| Crystal | Space group | Case | Functional | Remark | ¹⁷O isotropic hyperfine coupling constant [MHz] | ¹⁷O anisotropic hfi parameter (A∥ − a)/2 [MHz] | e²qQ/h for ¹⁷O [MHz] | Asymmetry parameter η | Local spin population from Voronoi analysis [electrons] | Site-projected net spin of s character (PAW sphere) [electrons] |
|---|---|---|---|---|---|---|---|---|---|---|
| HfO2 | Pca21 | F on O's site next to Si on Hf's site, charge 0, spin 1/2, on the O site with 3 Hf at a mean 2.10 Å, about C1 symmetry, nucleus: O with 1 Si at 1.72 Å and 3 Hf at 2.27 to 2.33 Å, 1.72 Å from the atom with the most spin | hybrid DFT (HSE06) | this charge is never the stable one; the electron may be partly the host's own | -58.0 | -8.08 | -2.97 | 0.71 | 0.053 | 0.006 |